Simulation summary

- an O vacancy with added S near the interface of amorphous SiO2 on amorphous InGaZnO4 (model 2), 1.3 Å into the amorphous InGaZnO4 from interface 2: HSE06 (remark: one site in one model; a metastable level; includes a wider rearrangement of the stack; its depth differs with its charge; this method missed its lab check) ε(+3/+2) − E$_{VBM}$, a-InGaZnO$_4$ 1.14 eV
- O vacancy near the amorphous Al$_2$O$_3$/amorphous InGaZnO$_4$ interface, distance to interface 1 = 0.2 Å, in a-InGaZnO$_4$, nearest neighbors 1 × Al, 1 × Ga, 1 × Zn: TASK (remark: one site in one model; a metastable level in HSE06; the same calculation in HSE06 missed its lab check) ε(+1/0) − E$_{VBM}$, a-InGaZnO$_4$ 1.31 eV